First-principles data

With PBEsol, we obtain for the step along [0001] on the (10-10) surface of Co (P63/mmc) (unreconstructed, terrace ending in a close pair of planes, one layer high, from the vicinal (4-1-30) surface with terraces 8.6 Å wide, lowest-energy edge termination in PBEsol, whose least coordinated atom is Co with 7 neighbours, mean over the Co atoms with 10 neighbours within 2.92 Å) an outward displacement from the bulk position normal to the vicinal surface of 0.01 Å, a mean bond strain with respect to the bulk crystal of -0.5 %, an ε_d − E_F (occupied states only) of -2.17 eV and a local magnetic moment of 1.67 Bohr magnetons.

Calculations on Pd diffusing by the vacancy mechanism in TaN (tantalum(III) nitride) (P-6m2, hexagonal) (on the N sublattice, in a pair with one N vacancy) with optB86b-vdW on r2SCAN geometries (remark: not checked against measurements; the host rearranges differently round the pair and the lone vacancy) yield a solute–vacancy binding energy (positive = attractive) of 0.89 eV.

With r2SCAN+rVV10, we obtain for the reaction B(CH3)3(g) → B(CH3)2* + CH3* (dissociative adsorption; B(CH3)2 goes to the Si rest atom and CH3 to the Si adatom) at an adatom and the nearest rest atom (bare Si and bare Si) on clean Si(111)-(2×2) with adatoms (1.54 nm² supercell) a d(B–Si) at the TS (bond formed) of 2.14 Å, a d(C–Si) at the TS (bond formed) of 2.31 Å, a TS bond length of the B–C bond that is cleaved of 1.92 Å and a lower bound on the imaginary vibrational wavenumber of the transition state of 584 1/cm.

Calculations on a Ga dangling bond (backed by two As and one O) with Si in place of the Ga near the interface of Al2O3 on Ga-terminated GaAs(001) (0.7 Å into the GaAs from interface 1, the upper cation-terminated (001) face of GaAs against Al2O3) with HSE06 (remark: one site in one model; this method missed its lab check) yield an A_iso(29Si) of the atom with the highest spin population, q = -1 of -75.2 MHz.

Calculations on the gas-phase reaction WCl5 + cyclo[OSiH2OSiH2OSiH2OSiH2] → W(OSiH2OSiH2OSiH2OSiH2Cl)Cl4 (second reactant: a molecular model of a siloxane ring of four Si; surface modeled: silica) with transition-state theory with Eckart tunneling on ωB97M-V//ωB97X-D3(BJ) (ωB97X-V for some structures) (remark: not checked against measurements; strong spin-orbit coupling is left out) yield a common logarithm of the high-pressure limiting rate coefficient in cm³ molecule⁻¹ s⁻¹ at 100 °C of -19.6, a common logarithm of the high-pressure limiting rate coefficient in cm³ molecule⁻¹ s⁻¹ at 200 °C of -18.8, a common logarithm of the high-pressure limiting rate coefficient in cm³ molecule⁻¹ s⁻¹ at 300 °C of -18.2 and a common logarithm of the high-pressure limiting rate coefficient in cm³ molecule⁻¹ s⁻¹ at 400 °C of -17.8.

With RPBE at r2SCAN's lattice, we obtain for the complex formed by H at an interstitial site and a lattice vacancy (H_i–v_C) in diamond (carbon) (charge -2, Cs symmetry, local vibrational mode: the 2nd highest of 2, a bend or wag of H across its bond to C) (remark: may depend on the cell's size and k-points) a harmonic vibrational frequency of 1420 1/cm.

Calculations on the etch step (*O)2(*S)SiF + HF(g) + NH3(g) → (*O)2SiF2 + *SH + NH3(g) (HF breaking the Si-S back bond, with NH3 as the proton's relay; S in place of one of the site's O neighbours) on α-cristobalite SiO2(101) with 4.9 single silanols per nm² (1.63 nm² cell) with r2SCAN+rVV10 yield a HOMO level of the slab before the etch step (E_vac = 0) of -7.27 eV, an E_LUMO (slab, before reaction, vs. vacuum) of -1.59 eV, an E_HOMO of the reacted slab (E_vac = 0, any gas product removed) of -7.29 eV and a lowest unoccupied energy level of the slab relative to vacuum after the reaction step and removal of any gaseous product of -1.60 eV.

With r2SCAN ΔSCF on HSE06 geometries, we obtain for an Al atom (bonded to 5 O at 1.77 to 1.94 Å; 2.3 Å from the defect's centre; 2.1 Å into the amorphous Al2O3 from the interface) at interstitial H (charge +1; 1.9 Å into the amorphous Al2O3 from the interface) in a stack of amorphous HfO2 on amorphous Al2O3 (remark: atoms' shifts narrowly missed their lab check; one small model of the interface; the frozen core made Al's shifts 12% off in test molecules) an Al 2p BE shift vs. the same atom without the defect of 0.76 eV.